Within HISS, Al on Hf's site in monoclinic HfO2 (space group P21/c) (net spin 2 μB at charge +1 and 1 μB at charge 0) (remark: the same atoms are lower as another defect; the host also self-traps holes; such barriers missed their lab check, and real ones can be far lower) is found to have a classical hole-capture energy barrier from the crossing of the configuration-coordinate curves, initial charge 0 of 0.02 eV and a Marcus barrier height for hole trapping at the defect with charge 0 of 0.03 eV.